{"compound": "a-InGaZnO (In:Ga:Zn = 1:4:1)", "system": "In atom (bonded to 5 O; 3.10 Å from the defect) at interstitial H (charge -1; as H on metal; nearest metals Ga at 1.7 Å, Ga at 1.8 Å, Ga at 2.6 Å, Zn at 2.7 Å and In at 3.1 Å)", "method": "HSE06 on r2SCAN geometries", "remark": "such values missed their lab check, which had only other elements; a learned potential made the glass; usually not the lowest form at this charge", "C_Q (e²qQ/h) of ¹¹⁵In [MHz]": 324}
{"compound": "amorphous In-Ga mixed oxide with a molar In-to-Ga ratio of 2:1", "system": "In atom (bonded to 6 O and 1 H; to 7 O without the defect; 2.29 Å from the defect) at an O vacancy holding two H (charge 0; as two H on metals; the missing O was bonded to 1 In and 2 Ga; nearest metals Ga at 2.0 Å, Ga at 2.1 Å, In at 2.4 Å, In at 2.9 Å and Ga at 3.6 Å)", "method": "LAK on r2SCAN geometries", "remark": "such values missed their lab check, which had only other elements; a learned potential made the glass", "C_Q (e²qQ/h) of ¹¹⁵In [MHz]": -190}